{"compound": "tetragonal ordered Cs0.75Rb0.25Cl", "space_group": "P4/mmm", "method": "PET-OMat-S (machine-learned potential)", "energy per atom referenced to the Cmmm-ordered phase with 33% unlike pairs [meV atom⁻¹]": 0.401}